DFT results

crystal & symmetry & system & method & remark & result \\
\hline
VWCr$_{2}$ & Fm$\bar{3}$m & neutral Cr vacancy, 32-atom supercell & DFT (PBEsol) & - & near-Fermi-level density of states (DOS, window half-width ≈ 0.4 eV) 0.716 states/eV per atom \\
YAuBi$_{2}$ & C2/m & - & DFT (PBEsol) & - & near-Fermi-level density of states (DOS, window half-width ≈ 0.4 eV) 0.437 states/eV per atom \\
MgLa4Ag2Cu & C2/m & - & DFT (PBEsol) & - & near-Fermi-level density of states (DOS, window half-width ≈ 0.4 eV) 1.057 states/eV per atom \\
L21 MnRu$_{2}$Ga & - & substitutional In impurity at the Ga site, substitution level 1/8 & DFT (PBEsol) & not the ground state & near-Fermi-level density of states (DOS, window half-width ≈ 0.4 eV) 0.479 states/eV per atom; spin polarization near the Fermi level 55.52 %; net spin magnetisation per cell 17.25 Bohr magnetons; largest on-site spin moment 2.559 Bohr magnetons \\
InGaB$_{2}$P$_{4}$ & Amm2 & neutral Ga interstitial, 32-atom supercell & DFT (PBEsol) & - & near-Fermi-level density of states (DOS, window half-width ≈ 0.4 eV) 0.139 states/eV per atom \\
TiMoSi$_{3}$C$_{5}$ & P3m1 & substitutional vanadium impurity at the Mo site, substitution level 1/4 & r2SCAN meta-GGA & - & near-Fermi-level density of states (DOS, window half-width ≈ 0.4 eV) 0.272 states/eV per atom \\
TaVPt$_{6}$ & P4/mmm & neutral Ta on the Pt site (next to 8 Pt and 4 V), 32-atom supercell & r²SCAN+rVV10 & - & near-Fermi-level density of states (DOS, window half-width ≈ 0.4 eV) 0.665 states/eV per atom; spin polarization near the Fermi level 46.04 %; net spin magnetisation per cell 9.817 Bohr magnetons; largest on-site spin moment 2.134 Bohr magnetons \\
HgSbP & P3m1 & substitutional S impurity at the P site, substitution level 1/24 & GAM & - & near-Fermi-level density of states (DOS, window half-width ≈ 0.4 eV) 0.298 states/eV per atom \\
TaRuCoAl & F$\bar{4}$3m & substitutional Zn impurity at the Al site, substitution level 1/8 & DFT (PBEsol) & - & near-Fermi-level density of states (DOS, window half-width ≈ 0.4 eV) 0.591 states/eV per atom; spin polarization near the Fermi level 35.79 %; net spin magnetisation per cell 6.358 Bohr magnetons; largest on-site spin moment 0.735 Bohr magnetons \\
Ir3Si & I4/mcm & Rh substituting for Ir (13-fold site), 1 in 24 & DFT (PBEsol) & - & near-Fermi-level density of states (DOS, window half-width ≈ 0.4 eV) 0.595 states/eV per atom \\
MnCoNi2 & P4/mmm & V substituting for Mn, 1 in 8 & DFT (PBEsol) & - & near-Fermi-level density of states (DOS, window half-width ≈ 0.4 eV) 1.270 states/eV per atom; spin polarization near the Fermi level 15.28 %; net spin magnetisation per cell 32.43 Bohr magnetons; largest on-site spin moment 2.748 Bohr magnetons \\
PdNi$_{3}$N & C2/m & - & DFT-LDA & - & near-Fermi-level density of states (DOS, window half-width ≈ 0.4 eV) 1.263 states/eV per atom \\
Fe13Si3 & Pm-3m & - & r2SCAN meta-GGA & - & near-Fermi-level density of states (DOS, window half-width ≈ 0.4 eV) 0.695 states/eV per atom; spin polarization near the Fermi level -45.14 %; largest on-site spin moment 2.803 Bohr magnetons \\
ZrIn2Al & I4/mmm & neutral Al interstitial, 36-atom cell & r²SCAN+SOC & - & near-Fermi-level density of states (DOS, window half-width ≈ 0.4 eV) 0.258 states/eV per atom \\
C15 YCo$_{2}$ & - & - & optPBE-vdW & - & near-Fermi-level density of states (DOS, window half-width ≈ 0.4 eV) 1.244 states/eV per atom; spin polarization near the Fermi level -41.14 %; largest on-site spin moment 0.890 Bohr magnetons \\
BaGa$_{3}$Al$_{4}$ & P4/mmm & - & r2SCAN meta-GGA & doubtful & near-Fermi-level density of states (DOS, window half-width ≈ 0.4 eV) 0.234 states/eV per atom \\
TiVPt$_{6}$ & P4/mmm & substitutional Ni impurity at the Pt site (next to 8 Pt and 4 V), substitution level 1/24 & DFT (PBEsol) & - & near-Fermi-level density of states (DOS, window half-width ≈ 0.4 eV) 0.876 states/eV per atom; spin polarization near the Fermi level 52.61 %; net spin magnetisation per cell 5.185 Bohr magnetons; largest on-site spin moment 1.328 Bohr magnetons \\
SrRh$_{2}$As$_{2}$ & P2$_{1}$/c & - & HSE06 hybrid DFT & - & near-Fermi-level density of states (DOS, window half-width ≈ 0.4 eV) 0.275 states/eV per atom \\
NiAs-type AlAs & P63/mmc & - & SOGGA & - & near-Fermi-level density of states (DOS, window half-width ≈ 0.4 eV) 0.217 states/eV per atom \\
YAgAl2 & C2/m & neutral Al vacancy, 36-atom cell & r2SCAN meta-GGA & - & near-Fermi-level density of states (DOS, window half-width ≈ 0.4 eV) 0.497 states/eV per atom \\
Hf$_{3}$Zn$_{3}$N & Fd$\bar{3}$m & substitutional La impurity at the Hf site, substitution level 1/12 & TM & - & near-Fermi-level density of states (DOS, window half-width ≈ 0.4 eV) 0.582 states/eV per atom \\
Mg6La2Si3 & P31m & neutral Si-on-Mg antisite (7-fold site), 66-atom cell & r²SCAN+SOC & - & near-Fermi-level density of states (DOS, window half-width ≈ 0.4 eV) 0.228 states/eV per atom \\
NbPd$_{14}$Au & P4/mmm & - & optB88-vdW & - & near-Fermi-level density of states (DOS, window half-width ≈ 0.4 eV) 1.093 states/eV per atom \\
NbCr3C4 & Pm-3m & - & BEEF-vdW & - & near-Fermi-level density of states (DOS, window half-width ≈ 0.4 eV) 0.757 states/eV per atom; spin polarization near the Fermi level 56.10 %; largest on-site spin moment 1.944 Bohr magnetons \\